Computed values

gas-phase dissociative ionization e⁻ + HfF4(py) → HfF4 + pyridine⁺ + 2 e⁻, py: pyridine by B2GP-PLYP-D3(BJ)//ωB97X-D3(BJ) (remark: not checked against measurements) => thermochemical threshold energy at 0 K 10.33 eV
electron-impact dissociative attachment of MoBr2(CO)4 gas forming MoBr(CO)4 and Br⁻ by r2SCAN-D4//ωB97X-D3(BJ) (remark: not checked against measurements) => thermochemical threshold energy at 0 K -0.83 eV
the gas-phase dissociative electron attachment e⁻ + HNsBu2 → CH3CHNHCH(CH3)CH2CH3⁻ + C2H5, parent molecule: di-sec-butylamine by r2SCAN-D4//ωB97X-D3(BJ) (remark: not checked against measurements) => thermochemical threshold energy at 0 K 3.37 eV
the gas-phase dissociative electron attachment e⁻ + SbH2Me → SbH2 + CH3⁻ by ωB97M-V//ωB97X-D3(BJ) (remark: not checked against measurements) => thermochemical threshold energy at 0 K 2.33 eV